Computed values

(100)-oriented In₅Ge surface (Cmmm, #65) by DFT-r2SCAN => work function 4.03 eV